First-principles data

RPBE-D3//r2SCAN+rVV10 run on Si2H6/β-Si3N4(0001) with 6.0 OH and 6.0 NH per nm², 0.67 intact molecules per nm² (remark: not checked against measurements; the surface is metastable, as it has a lower form) finished: adsorption energy E_ads (negative = exothermic) = -0.35 eV
r2SCAN+rVV10//rev-vdW-DF2 run on elementary step CH3NH2* + * → CH3* + NH2* on Ru(10-15) (remark: not checked against measurements) finished: reaction energy for separately adsorbed reactants and products = -1.05 eV
B2GP-PLYP-D3(BJ)//ωB97X-D3(BJ) run on gas-phase dissociative electron attachment e⁻ + ZnH(iPr) → ZnH + iPr⁻ (remark: not checked against measurements) finished: thermochemical threshold Eth(0 K) = 2.97 eV
PBEsol on HSE06 geometries run on InGaZnO4 (P2/m), Hg on Ga's site, Ga and Zn ordered in rows, charge 0, spin 1/2, about Cs symmetry, nucleus: Ga with 5 O at 1.90 to 2.02 Å, 1.93 Å from the atom with the most spin finished: ⁶⁹Ga nuclear quadrupole coupling eQV_zz/h = 16.1 MHz, ∫(ρ↑ − ρ↓) dV over the atom's Voronoi cell = -0.002 electrons